First-principles data

Within MACE-MPA-0 (machine-learned potential), O_i⁰ in RuScSr2O6 in C2/m (30-atom cell, from the pure elements) (remark: not the ground state) is found to have a defect formation enthalpy ΔH<sub>f</sub> of 1.1 eV.
A neutral C-site vacancy (next to 6 Hf) in ordered Hf<sub>1.5</sub>Zr<sub>0.5</sub>CN in R3m, No. 160 (32-atom supercell, elemental reference states) was studied in HSE06 hybrid DFT (remark: doubtful: it includes the strain energy of another functional's geometry), where its defect formation enthalpy ΔH<sub>f</sub> equals 2.3 eV.
Within r2SCAN+rVV10, a neutral Mo-site vacancy in Na<sub>4</sub>MoN<sub>2</sub>O<sub>2</sub> in P-1, No. 2 (36-atom supercell, elemental reference states) (remark: doubtful: it includes the strain energy of another functional's geometry) is found to have a defect formation enthalpy ΔH<sub>f</sub> of 6.5 eV.
Within HSE06 hybrid DFT, a neutral Cu-on-Pt antisite (next to 4 Cu and 8 Pt) in Pt3Cu in Cmmm (32-atom cell, Cu-rich) (remark: doubtful: it includes the strain energy of another functional's geometry) is found to have a defect formation enthalpy ΔH<sub>f</sub> of -0.2 eV.
A neutral Cd interstitial in Cd<sub>5</sub>HgS<sub>3</sub>Se<sub>3</sub> in P3m1, No. 156 (36-atom supercell, elemental reference states) was studied in PET-OMAD-S (machine-learned potential), where its defect formation enthalpy ΔH<sub>f</sub> equals 1.0 eV.
Within HSE06 hybrid DFT, a neutral La-site vacancy (14-fold site) in La<sub>5</sub>Pd<sub>2</sub>Ga in Fmmm, No. 69 (32-atom supercell, elemental reference states) (remark: doubtful: it includes the strain energy of another functional's geometry) is found to have a defect formation enthalpy ΔH<sub>f</sub> of 0.9 eV.
A neutral monovacancy (site 1 of 4) in S in P2<sub>1</sub>2<sub>1</sub>2<sub>1</sub>, No. 19 (32-atom supercell, elemental reference states) was studied in DFT-LDA (remark: doubtful: it includes the strain energy of another functional's geometry), where its defect formation enthalpy ΔH<sub>f</sub> equals 0.4 eV.
A neutral Sc-site vacancy in LaSc<sub>2</sub>O<sub>4</sub> in Fd-3m, No. 227 (56-atom supercell, elemental reference states) was studied in SevenNet-0 (machine-learned potential), where its defect formation enthalpy ΔH<sub>f</sub> equals -0.3 eV.
Neutral antisite Ag on the Ru sublattice in RuAgSn<sub>4</sub> in Fmmm, No. 69 (24-atom supercell, elemental reference states) was studied in PET-OMAD-S (machine-learned potential), where its defect formation enthalpy ΔH<sub>f</sub> equals 1.0 eV.
Neutral antisite Al on the Ag sublattice in BaAgAlGe<sub>2</sub> in I-4m2, No. 119 (25-atom supercell, elemental reference states) was studied in HSE06 hybrid DFT (remark: doubtful: it includes the strain energy of another functional's geometry), where its defect formation enthalpy ΔH<sub>f</sub> equals 0.2 eV.
Within MACE-MPA-0 (machine-learned potential), a neutral C-site vacancy (site 3 of 5) in Ta<sub>3</sub>TiVC<sub>5</sub> in R3m, No. 160 (40-atom supercell, elemental reference states) is found to have a defect formation enthalpy ΔH<sub>f</sub> of 0.7 eV.
Within r2SCAN meta-GGA, neutral antisite Ti on the Zn sublattice in TiNbZn<sub>4</sub> in F-43m, No. 216 (24-atom supercell, elemental reference states) is found to have a defect formation enthalpy ΔH<sub>f</sub> of 0.5 eV.